DFT results

NiFeSb (R3m) by PBE0 -> calculated largest spacing between adjacent energy levels near the Fermi level 0.868 eV, calculated electronic gap between occupied and empty levels 0.868 eV, largest local spin magnetic moment μ_spin 3.529 μ_B